When the first transition state in the aqueous oxidation of the Si-Si bond of SiH(NH2)2-SiH3 (a cluster model of silicon-rich nitride) by peracetic acid (3 further explicit waters, etchant at 1 mol/L, multistep oxidation; at this point: Si-O forms) is calculated with ωB97M-V/SMD//B3LYP-D4, the Wiberg bond order (WBO) of the silicon–silicon bond to the leaving group is 0.95, the intrinsic atomic orbital partial charge on the central silicon atom is 1.05 e, the IAO atomic charge on the departing Si atom is 0.37 e and the Wiberg bond order of the Si–O bond being formed is 0.17. We ran ωB97M-V/SMD//B3LYP-D4 on the earliest first-order saddle point in the aqueous HF2⁻ cleavage of the Si-Si linkage of SiF3-Si(OH)3, a cluster representing silicon (3 further explicit waters, etchant at 1 mol/L, associative path; at this point: Si-F forms) and found that its Wiberg bond order (WBO) of the silicon–silicon bond to the leaving group is 0.79, its intrinsic atomic orbital partial charge on the central silicon atom is 1.52 e, its IAO atomic charge on the departing Si atom is 1.52 e and its Wiberg bond order of the Si–F bond being formed is 0.18. We ran ωB97M-V/SMD//B3LYP-D4 on the first transition state in the aqueous cleavage of the Si-Si bond of Si(OH)3-Si(SiH3)2GeH3 (a cluster model of SiGe) by water (3 further explicit waters, in pure water, associative path; at this point: Si-O forms) and found that its Wiberg bond order (WBO) of the silicon–silicon bond to the leaving group is 0.86, its intrinsic atomic orbital partial charge on the central silicon atom is 1.56 e, its IAO atomic charge on the departing Si atom is -0.22 e and its Wiberg bond order of the Si–O bond being formed is 0.21. When the first transition state in the aqueous cleavage of the Si-Si bond of Si(OH)3-SiH2BH3⁻ (a cluster model of boron-doped silicon) by HF2⁻ (3 further explicit waters, etchant at 1 mol/L, associative path; at this point: Si-F forms) is calculated with ωB97M-V/SMD//B3LYP-D4 (remark: continuum solvation is poor at so high a charge), the Wiberg bond order (WBO) of the silicon–silicon bond to the leaving group is 0.90, the intrinsic atomic orbital partial charge on the central silicon atom is 1.49 e, the IAO atomic charge on the departing Si atom is 0.23 e and the Wiberg bond order of the Si–F bond being formed is 0.20. We ran ωB97M-V/SMD//B3LYP-D4 on the second transition state in the aqueous cleavage of the Si-Si bond of SiF3-SiH2PH2 (a cluster model of phosphorus-doped silicon) by HF2⁻ (3 further explicit waters, etchant at 1 mol/L, associative path; at this point: Si-F forms and H transfer) and found that its Wiberg bond order (WBO) of the silicon–silicon bond to the leaving group is 0.85, its intrinsic atomic orbital partial charge on the central silicon atom is 1.70 e, its IAO atomic charge on the departing Si atom is 0.27 e and its Wiberg bond order of the Si–F bond being formed is 0.15.